{"formula": "Al5P3As2", "sg": "I-4m2, #119", "case": "neutral Al_P center (site 1 of 2), 50-atom cell, μ_i = μ_i(pure element)", "xc": "r²SCAN", "energy of formation [eV]": 4.59}